First-principles data

[DFT-LDA] Al2 Mg3 N4 (C2/c, no. 15), +2.4% uniaxial strain along [100], other dimensions held: mh* (harmonic average over directions) = 1.882 m_e
[DFT (PBE)] Hf1 O6 Sr2 Ti1 (I4/m, no. 87) (remark: doubtful): mh* (harmonic average over directions) = 1.938 m_e
[mBJ] Hf1 O6 Pb2 Ti1 (Fm-3m, no. 225), +1.2% uniaxial strain along [110] (remark: doubtful): mh* (harmonic average over directions) = 0.555 m_e
[MS2] Rb2Na2PBr (P4mm) (remark: doubtful): mh* (harmonic average over directions) = 0.547 m_e